crystal, symmetry, system, theory, remark, result
BiNiHf, F-43m, -, SevenNet-0 (machine-learned potential), -, lowest ω_opt(Γ) (< 0 if imaginary) 119.8 1/cm
Sn₂MoHfS₈, C2/m, at a pressure of 0.5 GPa, GGA-PBEsol, -, lowest ω_opt(Γ) (< 0 if imaginary) -57.95 1/cm
Zn₂Ni₆C, Fm-3m, -, HSE, -, lowest ω_opt(Γ) (< 0 if imaginary) 126.0 1/cm
AlScYN₃, P3m1, +1% strain applied along the [0001] axis, GGA-PBEsol, -, lowest ω_opt(Γ) (< 0 if imaginary) 141.8 1/cm; average lattice thermal conductivity at 300 K 7.795 W/m-K; κph(300 K) perpendicular to the c axis 8.145 W/m-K; c-axis lattice thermal conductivity at 300 K 7.094 W/m-K; average κL at 300 K (isotopically pure) 7.795 W/m-K
ZrNbRu, I4mm, -, GGA-PBEsol, -, lowest ω_opt(Γ) (< 0 if imaginary) 152.5 1/cm
ordered GaAs₀.₈Sb₀.₂, I-4m2, -, GGA-PBEsol, -, lowest ω_opt(Γ) (< 0 if imaginary) 48.21 1/cm; average lattice thermal conductivity at 300 K 19.34 W/m-K; κph(300 K) perpendicular to the c axis 22.05 W/m-K; average κL at 300 K (isotopically pure) 19.65 W/m-K
BiCuOS (bismuth copper oxysulfide), P4/nmm, -, MACE-MPA-0 (machine-learned potential), -, lowest ω_opt(Γ) (< 0 if imaginary) 47.68 1/cm
BeCdSSe, P3m1, -, r²SCAN, -, lowest ω_opt(Γ) (< 0 if imaginary) 21.09 1/cm; mean high-frequency relative permittivity 5.701; directionally averaged long-wavelength refractive index 2.388
Al₆BAs₇, R3m, -, PET-OMat-S (machine-learned potential), -, lowest ω_opt(Γ) (< 0 if imaginary) 40.29 1/cm; average lattice thermal conductivity at 300 K 19.15 W/m-K; κph(300 K) perpendicular to the c axis 19.71 W/m-K; c-axis lattice thermal conductivity at 300 K 18.02 W/m-K; average κL at 300 K (isotopically pure) 19.16 W/m-K
PtBaSeO₆, P312, -, r2SCAN+D3(BJ), -, lowest ω_opt(Γ) (< 0 if imaginary) 92.46 1/cm; mean high-frequency relative permittivity 4.289; directionally averaged long-wavelength refractive index 2.071; optical birefringence (extraordinary minus ordinary) -0.387
TiTaWMo, Pm, -, EAM (force field), -, lowest ω_opt(Γ) (< 0 if imaginary) 94.25 1/cm
Cs2ScGaTe4, C2, -, r²SCAN, -, lowest ω_opt(Γ) (< 0 if imaginary) 24.90 1/cm; mean high-frequency relative permittivity 4.570; directionally averaged long-wavelength refractive index 2.138
CdC₂N₂Se₂, C2/c, -, r²SCAN, -, lowest ω_opt(Γ) (< 0 if imaginary) 22.47 1/cm; mean high-frequency relative permittivity 3.782; directionally averaged long-wavelength refractive index 1.945
ordered Sn₀.₃₇₅Si₀.₁₂₅Ge₀.₅, Amm2, "(100) biaxial strain, ε∥ = +1%, ε⊥ = 0", GGA-PBEsol, -, lowest ω_opt(Γ) (< 0 if imaginary) 41.17 1/cm
BeZn2Se3, P3m1, at 1 GPa, CHGNet 0.3.0 (machine-learned potential), -, lowest ω_opt(Γ) (< 0 if imaginary) 38.20 1/cm
Cu₂ScY, Fm-3m, -, PET-OMat-S (machine-learned potential), -, lowest ω_opt(Γ) (< 0 if imaginary) 71.79 1/cm
Co2HfSi2, I4/mmm, -2% biaxial strain in the (110) plane, r²SCAN, -, lowest ω_opt(Γ) (< 0 if imaginary) 140.1 1/cm
BiInY₂O₇, Ama2, -, GGA-PBEsol, -, lowest ω_opt(Γ) (< 0 if imaginary) 72.65 1/cm; mean high-frequency relative permittivity 5.332; directionally averaged long-wavelength refractive index 2.309
B19 PtV, Pmma, +4.5% strain applied along the [001] axis, MEAM (force field), -, lowest ω_opt(Γ) (< 0 if imaginary) 77.86 1/cm
Cu2CdSiSeTe3, Cm, -1% uniaxial strain along [100], PET-MAD-S 1.6 (machine-learned potential), -, lowest ω_opt(Γ) (< 0 if imaginary) 45.07 1/cm
AlPt5P, P4/mmm, -, PET-OMat-S (machine-learned potential), -, lowest ω_opt(Γ) (< 0 if imaginary) 61.71 1/cm
Al₂PbMn, I4/mmm, -, r²SCAN, doubtful, lowest ω_opt(Γ) (< 0 if imaginary) 43.19 1/cm
SrCa3S4, P4/mmm, +0.75% uniaxial strain along [110], r2SCAN+D3(BJ), -, lowest ω_opt(Γ) (< 0 if imaginary) 75.22 1/cm; mean high-frequency relative permittivity 4.527; directionally averaged long-wavelength refractive index 2.128
ordered Mo₀.₂₅W₀.₇₅, Immm, biaxially strained by -2% in the (010) plane, EAM (force field), -, lowest ω_opt(Γ) (< 0 if imaginary) 140.6 1/cm